With r2SCAN meta-GGA, we obtain for Ta substituting for Nb in TiNbRu2 (P4/mmm) (1 in 8) (remark: doubtful: the cells may differ in a second way, such as a distortion that only some of them made, so their differences needn't come from the stated change) an average nearest-neighbor distance at the 14-coordinate dopant site of 2.887 angstrom.
With r2SCAN meta-GGA, we obtain for the point defect Cd_Ti in Ti₃Pt (Pm3̄n) (16.7% Cd substitution) an average nearest-neighbor distance at the 14-coordinate dopant site of 2.957 angstrom and a volumetric strain based on volume per atom of 2.903 %.